Simulation summary

| Compound | Space group | Method | Result |
|---|---|---|---|
| Sr3CeFe2O9 | P-3m1 | r2SCAN+U | site-resolved magnetic moment (Ce) 0.07 μ_B; site-resolved magnetic moment (Fe) 3.47 μ_B |
| La3Zn4Sn2 | C2/m | r²SCAN | unscreened Drude plasma frequency ħω_p 2.08 eV; minimum Drude plasma frequency over polarization directions 1.53 eV; energy of the lowest plasmon mode 12.50 eV; solar absorptance αs (opaque) 49 %; VLT (10 nm film) 28 %; energy width ΔE of the hyperbolic window 0.00 eV |
| Ca2LaGeN | P4/mmm | r²SCAN | calcium 3d density of states at the Fermi energy per eV per calcium atom 0.009; lanthanum 5d density of states at the Fermi energy per eV per lanthanum atom 0.028; lanthanum 4f density of states at the Fermi energy per eV per lanthanum atom 0.007; germanium 4s density of states at the Fermi energy per eV per germanium atom 0.00; germanium 4p density of states at the Fermi energy per eV per germanium atom 0.050; nitrogen 2p density of states at the Fermi energy per eV per nitrogen atom 0.001 |
| Mg3Au4 | I4/mmm | r²SCAN | reflectance at 450 nm 81 %; reflectance at 550 nm 80 %; reflectance at 633 nm 82 %; reflectance at 650 nm 83 % |